DFT results

With HSE06 hybrid DFT, we obtain for K3CrF6 in Fm-3m an optical permittivity ε_opt of 1.99, a refr. index of 1.41, a Δn of 0.000, a below-gap reflectance of 0.029 and an electronic dipole polarizability of 9.84 Å³ per formula unit.

With HSE06 hybrid DFT, we obtain for monoclinic Cs₂NaAsO₄ in P2₁/m, no. 11 an optical permittivity ε_opt of 2.68, a refr. index of 1.64, a Δn of 0.013, a below-gap reflectance of 0.058 and an electronic dipole polarizability of 13.2 Å³ per formula unit.